Calculated properties

r²SCAN+D3(BJ) predicts that C₁₆H₁₂N₈Te₂ (P1̄, No. 2) (remark: without LO-TO splitting) has an ω_max(Γ) of 3222 cm-1.
PET-OMat-S (machine-learned potential) predicts that CuCoNb₂ (I4/mmm, No. 139) (remark: without LO-TO splitting) has an ω_max(Γ) of 239 cm-1.
PET-MAD-S 1.6 (machine-learned potential) gives CuAu₂As (P4/mmm, No. 123) (remark: without LO-TO splitting) an ω_max(Γ) of 183 cm-1.
PET-OMAD-S (machine-learned potential) gives Al₂Au₅Ca₂ (P4/mmm, No. 123) (remark: without LO-TO splitting) an ω_max(Γ) of 340 cm-1.